Simulation summary

| Crystal | Symmetry | Theory | Directionally averaged hole effective mass (harmonic mean) [m₀] |
|---|---|---|---|
| InAl4P5 | I-4 | HLE17 | 0.389 |